Simulation summary

At the r2SCAN meta-GGA level, a Li dopant on an Al site in α-Al$_2$O$_3$ (spin state with total moment 1 μB for defect charge +1 and 0 μB for defect charge 0) (remark: the spin is unsure; from an extrapolated curve; such values missed their lab check) shows a lattice relaxation energy in charge state +1, starting from the relaxed structure of charge state 0 of 0.80 eV and a dimensionless Huang–Rhys coupling constant S for the defect relaxing in charge state +1 from its charge 0 geometry of 12. According to HISS, the Ge-Pt pair (Ge$_\text{Si}$–Pt$_\text{Si}$) in c-Si (spin state with total moment 1 μB for defect charge +1 and 0 μB for defect charge 0) (remark: the spin is unsure; the pair isn't bound at some charges; such values missed their lab check) has a lattice relaxation energy in charge state +1, starting from the relaxed structure of charge state 0 of 0.18 eV, a dimensionless Huang–Rhys coupling constant S for the defect relaxing in charge state +1 from its charge 0 geometry of 17, an effective vibrational quantum ħΩ at charge +1 along the generalized coordinate Q between charge states +1 and 0 of 11 meV, a lattice relaxation energy in charge state 0, starting from the relaxed structure of charge state +1 of 0.19 eV, a dimensionless Huang–Rhys coupling constant S for the defect relaxing in charge state 0 from its charge +1 geometry of 12 and an effective vibrational quantum ħΩ at charge 0 along the generalized coordinate Q between charge states +1 and 0 of 16 meV. According to HISS, the N-vacancy pair (N$_\text{O}$–V$_\text{Ga}$) in beta-Ga$_2$O$_3$ [C2/m, #12] (Ga site: 4-fold O coordination, mean distance 1.84 Å, O site: 3-fold Ga coordination, mean distance 1.91 Å, net moment 1 μB (q = +3) and 0 μB (q = +2), metastable geometry for q = +2) (remark: one charge is never the lowest (negative U); the same atoms are lower as another defect; it has rearranged away from the named sites; such values missed their lab check) has a lattice relaxation energy in charge state +3, starting from the relaxed structure of charge state +2 of 2.03 eV, a dimensionless Huang–Rhys coupling constant S for the defect relaxing in charge state +3 from its charge +2 geometry of 47, an effective vibrational quantum ħΩ at charge +3 along the generalized coordinate Q between charge states +3 and +2 of 40 meV, a lattice relaxation energy in charge state +2, starting from the relaxed structure of charge state +3 of 2.18 eV, a dimensionless Huang–Rhys coupling constant S for the defect relaxing in charge state +2 from its charge +3 geometry of 42 and an effective vibrational quantum ħΩ at charge +2 along the generalized coordinate Q between charge states +3 and +2 of 49 meV. At the HISS level, the As-C pair (As$_\text{Si}$–C$_\text{O}$) in α-quartz SiO$_2$ [P3$_2$21, #154] (total magnetic moment 2 μB for q = +3 and 1 μB for q = +2, metastable configuration at q = +2) (remark: it has rearranged away from the named sites; one charge is never the lowest (negative U); the same atoms are lower as another defect; the spin is unsure; the pair isn't bound at some charges; an unsure charge correction; such values missed their lab check) shows a lattice relaxation energy in charge state +3, starting from the relaxed structure of charge state +2 of 1.45 eV, a dimensionless Huang–Rhys coupling constant S for the defect relaxing in charge state +3 from its charge +2 geometry of 56, an effective vibrational quantum ħΩ at charge +3 along the generalized coordinate Q between charge states +3 and +2 of 21 meV, a lattice relaxation energy in charge state +2, starting from the relaxed structure of charge state +3 of 1.81 eV, a dimensionless Huang–Rhys coupling constant S for the defect relaxing in charge state +2 from its charge +3 geometry of 52 and an effective vibrational quantum ħΩ at charge +2 along the generalized coordinate Q between charge states +3 and +2 of 30 meV. At the HISS level, the vacancy-H pair (V$_\text{C}$–H$_\text{i}$) in diamond (C) (spin state with total moment 2 μB for defect charge -1 and 1 μB for defect charge -2) (remark: such values missed their lab check) shows a lattice relaxation energy in charge state -1, starting from the relaxed structure of charge state -2 of 0.14 eV, a dimensionless Huang–Rhys coupling constant S for the defect relaxing in charge state -1 from its charge -2 geometry of 1.6, an effective vibrational quantum ħΩ at charge -1 along the generalized coordinate Q between charge states -1 and -2 of 90 meV, a lattice relaxation energy in charge state -2, starting from the relaxed structure of charge state -1 of 0.14 eV, a dimensionless Huang–Rhys coupling constant S for the defect relaxing in charge state -2 from its charge -1 geometry of 1.6 and an effective vibrational quantum ħΩ at charge -2 along the generalized coordinate Q between charge states -1 and -2 of 91 meV. According to DD-r²SCAN, a Sr dopant on a Zr site in monoclinic ZrO$_2$ (spin state with total moment 1 μB for defect charge -1 and 0 μB for defect charge -2) (remark: one charge is never the lowest (negative U); from an extrapolated curve; such values missed their lab check) has a lattice relaxation energy in charge state -1, starting from the relaxed structure of charge state -2 of 1.37 eV and a dimensionless Huang–Rhys coupling constant S for the defect relaxing in charge state -1 from its charge -2 geometry of 34.